{"compound": "Ga4Ir3Rh", "space_group": "No. 123", "method": "r²SCAN", "Fermi-level DOS projected onto Rh 4d orbitals (per eV per Rh atom)": 0.69, "Fermi-level DOS projected onto Ir 5d orbitals (per eV per Ir atom)": 0.39, "Fermi-level DOS projected onto Ga 4s orbitals (per eV per Ga atom)": 0.067, "Fermi-level DOS projected onto Ga 4p orbitals (per eV per Ga atom)": 0.10}